Computed values

formula, system, functional, Voronoi spin population of the atom [electrons]
Si, "Fe interstitial defect, charge +1, spin 3/2, about C3v symmetry, nucleus: Si with 4 Si at 2.33 to 2.39 Å and 1 Fe at 2.47 Å, 2.47 Å from the atom with the most spin", PBEsol on HSE06 geometries, 0.054